First-principles data

With PBEsol + Landauer transport, we obtain for C at the coherent Σ3 (112)[1-10] twin STGB of Mo (bcc) (interstitial solute, N/A = 1.37 nm⁻²) (remark: the same calculation in r2SCAN missed its lab check on pure metals' clean boundaries) an additional specific resistance due to the solute of 0.029 fΩ m², an areal resistance of 0.671 fΩ m², a mean reflection coefficient for electrons of 45.4 % and a Landauer–Büttiker conductance per unit area of 0.6772 ×10¹⁵ S/m².
With r2SCAN + Landauer transport, we obtain for B at the (11-24)[1-100] symmetric tilt boundary in hexagonal close-packed Ru (interstitial solute, N/A = 1.55 nm⁻²) (remark: this method missed its lab check on pure metals' clean boundaries; may not be converged) an additional specific resistance due to the solute of -0.045 fΩ m², an areal resistance of 0.698 fΩ m², a mean reflection coefficient for electrons of 55.1 % and a Landauer–Büttiker conductance per unit area of 0.7904 ×10¹⁵ S/m².
With r2SCAN + Landauer transport, we obtain for interstitial carbon at the asymmetric 35.4° Σ27 grain boundary (1 -4 1)/(-11 -4 5) in face-centred cubic copper (site 59 of 65, sorted from most to least stable with an ML potential, 1.23 solute atoms nm⁻²) (remark: this method missed its lab check on pure metals' clean boundaries) an additional specific resistance due to the solute of 0.152 fΩ m², an areal resistance of 0.319 fΩ m², a mean reflection coefficient for electrons of 26.5 % and a Landauer–Büttiker conductance per unit area of 0.8313 ×10¹⁵ S/m².